When Cd on Si's site in 4H-SiC (P63mc) (on the hexagonal site of Si, net spin 2 μB at charge 0 and 1 μB at charge -1) is calculated with DFT-r2SCAN (remark: such barriers missed their lab check, and real ones can be far lower), the Marcus barrier height for hole trapping at the defect with charge -1 is 0.20 eV.
We ran DD-r2SCAN on the Pt_Si defect in β-Si3N4 (net magnetization 1 μB (q = -1), 0 μB (q = -2)) (remark: the spin is unsure; a lower electronic state was found; such barriers missed their lab check, and real ones can be far lower) and found that its activation barrier for capture of an electron at charge -1, Marcus model is 1.42 eV and its Marcus barrier height for hole trapping at the defect with charge -2 is 2.32 eV.
When the In_Si–Au_Si pair in Si (net magnetization 2 μB (q = 0), 1 μB (q = -1)) is calculated with DFT-r2SCAN (remark: the spin is unsure; a lower electronic state was found; such barriers missed their lab check, and real ones can be far lower), the activation barrier for capture of an electron at charge 0, Marcus model is 0.10 eV and the Marcus barrier height for hole trapping at the defect with charge -1 is 0.39 eV.
When Tc at the Hf position in monoclinic hafnium dioxide (P2₁/c) (net spin 2 μB at charge +1 and 3 μB at charge 0) is calculated with DD-r2SCAN (remark: such barriers missed their lab check, and real ones can be far lower), the activation barrier for capture of an electron at charge +1, Marcus model is 1.45 eV.
We ran DD-r2SCAN on the Sn_Si–Mg_Si pair in quartz (SiO2) (P3221) (net magnetization 0 μB (q = 0), 1 μB (q = -1)) (remark: it has rearranged away from the named sites; a lower electronic state was found; one vibration describes it poorly; the carrier changes its orbital on the way; such barriers missed their lab check, and real ones can be far lower) and found that its activation barrier for capture of an electron at charge 0, Marcus model is 0.09 eV, its classical hole capture barrier at charge -1 from the configuration coordinate diagram is 0.02 eV and its Marcus barrier height for hole trapping at the defect with charge -1 is 0.00 eV.
When the C_O defect in β-Ga2O3 (C2/m) (O site, CN = 3 (Ga), d_avg = 1.91 Å, M = 0 μB (q = +2), 1 μB (q = +1), metastable at q = +1) is calculated with DFT-HSE06 (remark: one charge is never the lowest (negative U); such barriers missed their lab check, and real ones can be far lower), the activation barrier for capture of an electron at charge +2, Marcus model is 0.00 eV.
When K on Ga's site in wurtzite GaN (P63mc) (net spin 1 μB at charge +1 and 2 μB at charge 0) is calculated with HISS (remark: the spin is unsure; may be a broken-symmetry spin state; other motions may carry the capture; such barriers missed their lab check, and real ones can be far lower), the activation barrier for capture of an electron at charge +1, Marcus model is 1.61 eV.
We ran DD-r2SCAN on the v_In defect in ZnGaInO4 (P2/m) (cations ordered, In site, first shell of 6 O with mean distance 2.19 Å, m_tot = 2 μB at q = -1 and 1 μB at q = -2) (remark: one charge is never the lowest (negative U); such barriers missed their lab check, and real ones can be far lower) and found that its activation barrier for capture of an electron at charge -1, Marcus model is 0.15 eV and its Marcus barrier height for hole trapping at the defect with charge -2 is 0.11 eV.
We ran DFT-r2SCAN on the Co_Hf defect in ordered Hf0.5Zr0.5O2 (Pc) (M_tot = 2 μ_B at q = +1, M_tot = 3 μ_B at q = 0, metastable state at q = 0) (remark: the same atoms are lower as another defect; a lower electronic state was found; from an extrapolated curve; such barriers missed their lab check, and real ones can be far lower) and found that its activation barrier for capture of an electron at charge +1, Marcus model is 2.10 eV.
When the Re_Zr defect in monoclinic ZrO2 (P21/c) (net magnetization 3 μB (q = 0), 2 μB (q = -1)) is calculated with DD-r2SCAN (remark: such barriers missed their lab check, and real ones can be far lower), the activation barrier for capture of an electron at charge 0, Marcus model is 0.00 eV.